Computed values

δ-WN [P-6m2], (11-20) surface, 7.2 Å film by DFT (PBE) → surface energy σ 1.80 J m-2
RbCs2I3 [No. 139], (110) surface, 3.8 Å slab by DFT (PBEsol) → surface energy σ 0.09 J m-2
InGaPAs [R3m], (11-20) surface, 8.3 Å film by DFT (PBE) → surface energy σ 0.43 J m-2
SnZnTi2 [No. 47], (110) surface, 7.1 Å slab by PET-OMAD-S (machine-learned potential) → surface energy σ 1.32 J m-2